Simulation summary

- Ag8SeF6 (space group R-3): HSE06 calculated E<sub>g</sub> 0.84 eV
- cesium palladium fluoride CsPd<sub>2</sub>F<sub>5</sub> (space group Imma): r2SCAN ∂E<sub>g</sub>/∂p -41.0 meV/GPa, calculated band-gap deformation potential dE_g/d ln V 1.51 eV, calculated V(∂E<sub>g</sub>^dir/∂V) 1.99 eV, d ln μ/d ln V of the magnetic moment μ 0.05, bulk modulus (K) 36.7 GPa
- ZrTi2Pd4As4 (space group Pm): r2SCAN V<sub>zz</sub>(Zr) 4.22 ×10²¹ V/m², Zr quadrupolar asymmetry parameter η<sub>Q</sub> 0.84, absolute value of eQV_zz/h at the zirconium nucleus 17.9 MHz, highest Zr NQR frequency 4.87 MHz
- lanthanum cobalt germanide La<sub>11</sub>Co<sub>4</sub>Ge<sub>6</sub> (space group C2/m): r2SCAN enthalpy of formation -0.64 eV atom⁻¹
- magnesium zinc ruthenium oxide Mg<sub>2</sub>ZnRuO<sub>6</sub> (space group R3): r2SCAN mean Bader effective charge Q<sub>B</sub> of Mg 1.76 e, mean Bader effective charge Q<sub>B</sub> of Zn 1.40 e, mean Bader effective charge Q<sub>B</sub> of Ru 2.22 e, mean Bader effective charge Q<sub>B</sub> of O -1.19 e
- MgTi2Co3 (space group P4/mmm): r2SCAN mean Bader basin volume V<sub>Bader</sub> of Mg 5.6 Å³, mean Bader basin volume V<sub>Bader</sub> of Ti 9.6 Å³, mean Bader basin volume V<sub>Bader</sub> of Co 18.7 Å³
- SrCaLa2S4 (space group P2/m): r2SCAN+rVV10 calculated E<sub>g</sub> 0.00 eV
- Zn-Ga-Al compound ZnGa<sub>12</sub>Al<sub>6</sub> (space group R-3): r2SCAN Zn 3d PDOS at E<sub>F</sub> (states/eV/Zn atom) 0.017, Ga 4s PDOS at E<sub>F</sub> (states/eV/Ga atom) 0.11, Ga 4p PDOS at E<sub>F</sub> (states/eV/Ga atom) 0.31, Al 3p PDOS at E<sub>F</sub> (states/eV/Al atom) 0.23